Computed values

bare TiN(100) versus hydroxylated monoclinic ZrO2(-111), with 4.5 bridging OH per nm², initial uptake of tetrakis(dimethylamido)zirconium after the inhibitor (dimethylamino)trimethylsilane (100 Pa; a layer with a one-molecule gap in each cell wherever it stays), precursor pressure of 10 Pa
functional: transition-state theory on r2SCAN+rVV10 (no better than guessing on published processes)
remark: this method missed its lab check on sticking probabilities; first steps on ideal surfaces, not a film's selectivity; this approach missed its lab check on selectivity
base-10 logarithm of the TiN(100)-to-ZrO₂ uptake rate ratio at 150 °C: 3.1